First-principles data

| Compound | Symmetry | System | experiment | Functional | Remark | Result |
|---|---|---|---|---|---|---|
| EuBaSi<sub>4</sub> | No. 164 | - | - | PBE | - | density of electronic states g(E) within roughly 0.4 eV on either side of the Fermi level 0.733 states/eV per atom; spin polarization P close to the Fermi level 51.73 %; maximum local spin moment 6.662 Bohr magnetons |
| Co<sub>7</sub>Ti<sub>4</sub>Ge<sub>6</sub> | No. 229 | - | - | LDA | doubtful | density of electronic states g(E) within roughly 0.4 eV on either side of the Fermi level 0.651 states/eV per atom |
| ordered WGe<sub>0.5</sub>Si<sub>1.5</sub> | No. 65 | substitutional vanadium on the W site (next to 10 Si), on 1 of 8 sublattice sites | - | PBE | - | density of electronic states g(E) within roughly 0.4 eV on either side of the Fermi level 0.207 states/eV per atom |
| TaW2MoS8 | Pmm2 | - | - | PBE+D3(BJ) | - | density of electronic states g(E) within roughly 0.4 eV on either side of the Fermi level 0.216 states/eV per atom |
| ω-tungsten diboride | - | neutral B-site vacancy (site 1 of 3), 48 atoms/cell | - | r2SCAN | - | density of electronic states g(E) within roughly 0.4 eV on either side of the Fermi level 0.286 states/eV per atom |
| PbSnNi<sub>3</sub>S<sub>2</sub> | No. 166 | - | - | PBE | doubtful | density of electronic states g(E) within roughly 0.4 eV on either side of the Fermi level 0.480 states/eV per atom |
| NiAl | R-3m | neutral C interstitial, 32-atom cell | - | r2SCAN | - | density of electronic states g(E) within roughly 0.4 eV on either side of the Fermi level 0.438 states/eV per atom |
| TaWSi4 | C2/m | neutral Si-on-W antisite, 36-atom cell | - | r2SCAN | - | density of electronic states g(E) within roughly 0.4 eV on either side of the Fermi level 0.211 states/eV per atom |
| ordered Zr<sub>0.25</sub>Ti<sub>0.75</sub>Si | No. 6 | substitutional Al on the Si site (site 1 of 4), x_Al = 3.12% | - | r2SCAN | - | density of electronic states g(E) within roughly 0.4 eV on either side of the Fermi level 0.358 states/eV per atom |
| Fe3Ni | Fm-3m | Ag substituting for Ni, 1 in 8 | - | AM05 | - | density of electronic states g(E) within roughly 0.4 eV on either side of the Fermi level 1.080 states/eV per atom; spin polarization P close to the Fermi level -51.02 %; cell spin magnetic moment 67.53 Bohr magnetons; maximum local spin moment 2.660 Bohr magnetons |
| Nb2W2S5Se3 | P3m1 | - | - | LDA | doubtful | density of electronic states g(E) within roughly 0.4 eV on either side of the Fermi level 0.368 states/eV per atom |
| Si<sub>3</sub>GeSn<sub>2</sub> | No. 156 | neutral Si antisite on the Sn site (next to 3 Ge and 1 Si), 24 atoms/cell | - | LDA | - | density of electronic states g(E) within roughly 0.4 eV on either side of the Fermi level 0.064 states/eV per atom |
| InCuNi<sub>2</sub>Sb | No. 156 | neutral In antisite on the Sb site, 30 atoms/cell | - | LDA | - | density of electronic states g(E) within roughly 0.4 eV on either side of the Fermi level 0.430 states/eV per atom |
| MoW<sub>2</sub>NbS<sub>8</sub> | No. 156 | neutral S-site vacancy (site 8 of 8), 36 atoms/cell | - | PBE+D3(BJ) | doubtful | density of electronic states g(E) within roughly 0.4 eV on either side of the Fermi level 0.241 states/eV per atom |
| GeSi7 | R3 | As substituting for Ge, 1 in 4 | - | r2SCAN | - | density of electronic states g(E) within roughly 0.4 eV on either side of the Fermi level 0.152 states/eV per atom |
| ordered W<sub>0.5</sub>Mo<sub>0.5</sub>Te<sub>2</sub> | No. 6 | - | - | rVV10 | - | density of electronic states g(E) within roughly 0.4 eV on either side of the Fermi level 0.327 states/eV per atom |
| Pd2PtCo3O6 | C2/m | - | - | LDA | - | density of electronic states g(E) within roughly 0.4 eV on either side of the Fermi level 0.270 states/eV per atom |
| CuAu-type BiLi | - | substitutional Zn on the Li site, x_Zn = 12.5% | - | PBEsol | doubtful: differences from other cells or methods may come from unequal k-meshes, smearings or other settings | density of electronic states g(E) within roughly 0.4 eV on either side of the Fermi level 0.354 states/eV per atom |
| MoTiLa<sub>2</sub>N<sub>4</sub> | No. 187 | neutral C interstitial defect, 32 atoms/cell | - | r2SCAN | - | density of electronic states g(E) within roughly 0.4 eV on either side of the Fermi level 0.274 states/eV per atom |
| HfZr3C4 | Pm-3m | - | - | r2SCAN+SOC | - | density of electronic states g(E) within roughly 0.4 eV on either side of the Fermi level 0.130 states/eV per atom |
| Mg1 Mn1 Ni4 Sn2 | No. 123 | - | - | PBE | - | density of electronic states g(E) within roughly 0.4 eV on either side of the Fermi level 0.583 states/eV per atom; spin polarization P close to the Fermi level -13.55 %; maximum local spin moment 3.534 Bohr magnetons; enthalpy of mixing ΔH<sub>mix</sub> from the Fm-3m end members Ni<sub>2</sub>MnSn and Ni<sub>2</sub>MgSn 1.208 meV/atom |
| Al<sub>2</sub>Cu<sub>2</sub>AgNi | No. 99 | - | - | PBE | - | density of electronic states g(E) within roughly 0.4 eV on either side of the Fermi level 0.314 states/eV per atom |
| aluminum (Al) | - | - | shear modulus 27 GPa (99.5% pure), Young's modulus 70.3 GPa (99% purity), C11 108 GPa (fcc), C12 60.7 GPa (300 K), C44 28.5 GPa (single crystal, 293 K, ultrasonic) | r2SCAN | - | density of electronic states g(E) within roughly 0.4 eV on either side of the Fermi level 0.374 states/eV per atom; Hill shear modulus 40.07 GPa; VRH Young's modulus 105.0 GPa; single-crystal elastic constant C11 136.5 GPa; single-crystal elastic constant C12 70.47 GPa; single-crystal elastic constant C44 45.63 GPa |
| NbTiC<sub>2</sub> | No. 166 | neutral Nb antisite on the Ti site, 28 atoms/cell | - | r2SCAN | - | density of electronic states g(E) within roughly 0.4 eV on either side of the Fermi level 0.310 states/eV per atom |